Calculated properties

cubic Rh (Fm-3m), (354) surface plane, non-reconstructed, misoriented from the (111) plane
functional: r2SCAN+rVV10 on rescaled PBEsol geometries
remark: not checked against measurements; run without spin, though a magnetic state lies lower
E_vac − EF: 5.0 eV
experiment: Rh (Fm-3m): work function 4.98 eV (thermionic)

amorphous InGaZnO4 with a low mass density of 4.75 g cm⁻³, Zn atom (bonded to 4 O; 3.54 Å from the defect) at an O vacancy holding two H (charge 0; as two H on metals; the missing O was bonded to 2 In, 1 Ga and 1 Zn; nearest metals Zn at 2.0 Å, Ga at 2.4 Å, In at 2.5 Å, In at 2.5 Å and Ga at 3.3 Å)
functional: LAK on r2SCAN geometries
remark: such values missed their lab check; a learned potential made the glass
C_Q(⁶⁷Zn): 35.8 MHz

Si0.5Ge0.5(100)-(2×1), with one H on each dimer atom, N atom (in C2H6N; bonded to 2 C, and to Si of the surface) of reacted Sn(NMe2)4 (split into C6H18N3Sn (on Ge) and C2H6N (on Si)), coverage 0.82 per nm²
functional: r2SCAN on r2SCAN+rVV10 geometries
remark: one random arrangement of the alloy; other products may be lower
ground-state partial charge on N from Bader analysis: -1.56 e
q_Bader(N) with the core hole (hole charge included): -1.34 e
gain in QTAIM electron population of the adsorbate due to the core hole (exaggerates the charge transfer): 0.19

the gas-phase dissociative electron attachment e⁻ + InCl3(NHMe2) → InCl3⁻ + HNMe2
functional: PBE0-D3(BJ)//ωB97X-D3(BJ)
remark: not checked against measurements
thermodynamic threshold energy at 0 K: -0.97 eV

the reaction Ir(C2H4)(CO)3* → Ir(CO)3* + C2H4* on Al/Ir-terminated IrAl(110)
functional: rev-vdW-DF2
remark: this method puts whole depositions too far uphill
ΔEr (each adsorbed species calculated separately): -0.43 eV

monoclinic Ga2O3, Mg at the Ga position (MgGa), charge +1, spin 1, on the Ga site with 6 O at a mean 2.00 Å, about C1 symmetry, nucleus: Ga with 4 O at 1.81 to 1.90 Å, 3.34 Å from the atom with the most spin
functional: DD-PBE0 on HSE06 geometries
spin density integrated over the atom's Voronoi cell: -0.006 electrons

the reaction SiH3* → SiH2* + H* on Mo(111)
functional: optB88-vdW//rev-vdW-DF2
remark: not checked against measurements
ΔEr (each adsorbed species calculated separately): -0.22 eV

gas-phase dissociative ionization e⁻ + MoMe(CO)3 → Mo(CO)3 + CH3⁺ + 2 e⁻
functional: B2GP-PLYP-D3(BJ)//ωB97X-D3(BJ)
remark: not checked against measurements
thermodynamic threshold energy at 0 K: 11.30 eV

the gas-phase dissociative ionization e⁻ + RuBr(CO)3 → RuBr(CO)2⁺ + CO + 2 e⁻
functional: B2GP-PLYP-D3(BJ)//ωB97X-D3(BJ)
remark: not checked against measurements
thermodynamic threshold energy at 0 K: 10.01 eV

orthorhombic ZrSi2 (Cmcm), Co at the Si position (CoSi), 4c silicon site, first neighbor another silicon atom 2.60 Å away
functional: r2SCAN
remark: it's magnetic in only some functionals
ΔV_rel, 216-site supercell: -1.5 Å^3
separation between the defect atom and its nearest Si neighbour: 2.49 Å
displacement of the Co defect atom from its site center: 0.19 Å
Bader charge on the Co point-defect atom: -0.26 e
m_loc(Co defect), sign relative to the total moment of the cell: 1.62 μB

bare (0001) face of alpha-phase Al2O3, etch step *OH + *OH → *O + H2O(g) (H2O forming from OH and a neighbouring OH; once the site has reacted with 2 HF), lateral cell area of 1.37 nm²
functional: ωB97M-V//r2SCAN+rVV10
remark: not checked against measurements; a better way to the gas may need less; the initial surface may have a lower form
effective barrier including desorption, defined as the largest rise from any state to a later state: 2.91 eV

polar orthorhombic HfO2 (space group 29) with cation-site In at 18.8% and compensating O vacancies on 4.69% of the O sublattice, fully relaxed Hf26In6O61 supercell, one special quasi-random structure
functional: r2SCAN+rVV10
average clamped static dielectric constant: 23.1
εa at fixed strain (static, long axis): 19.7
strain-clamped static dielectric constant εbb: 22.4
static dielectric constant parallel to the polarization axis c at constant strain: 27.2

formation of the SbBr2⁺/NH2⁻ ion pair in electron collisions with free SbBr2(NH2) molecules
functional: CCSD(T)//ωB97X-D3(BJ)
remark: not checked against measurements
thermodynamic threshold energy at 0 K: 10.17 eV

amorphous In-Ga-Zn oxide (In:Ga:Zn = 4:1:1), O atom (bonded to 3 In and 1 Ga; 3.12 Å from the defect) at interstitial H (charge -1; as a hydroxyl; nearest metals Ga at 2.5 Å, In at 2.6 Å, In at 2.7 Å, Ga at 2.8 Å and In at 3.1 Å)
functional: r2SCAN
remark: such values missed their lab check; a learned potential made the glass; metals trap two of the electrons, and in HSE06 such forms are almost never as stable as charge +1; includes a lasting rearrangement of the glass
electric quadrupole coupling constant C_Q of the O-17 nucleus: -1.31 MHz
electric-field-gradient (EFG) asymmetry η: 0.74

Si28B6P4O75 model of BPSG with three B and two P for every 14 Si, one NO molecule
functional: r2SCAN+rVV10
remark: not checked against measurements; the glass is a bond-switching model; the search can miss sites where the gas takes an electron or reacts
solution energy E_sol at the lowest-energy site (gas-phase reference, negative = bound, median over 5 simulation cells): -0.36 eV
dissolution energy at the most favorable site including zero-point energy (referenced to the free gas, negative for binding, median across 5 cells): -0.34 eV

amorphous In-Ga-Zn oxide (In:Ga:Zn = 1:1:2), O atom (bonded to 1 In, 1 Ga and 1 Zn; to 1 In, 1 Ga and 2 Zn without the defect; 3.62 Å from the defect) at interstitial H (charge -1; as a hydroxyl; nearest metals Ga at 2.3 Å, Zn at 2.4 Å, Zn at 2.5 Å, Zn at 2.5 Å and In at 3.1 Å)
functional: LAK on r2SCAN geometries
remark: such values missed their lab check; a learned potential made the glass; it may ionize in a larger cell; metals trap two of the electrons, and in HSE06 such forms are almost never as stable as charge +1
electric quadrupole coupling constant C_Q of the O-17 nucleus: 4.17 MHz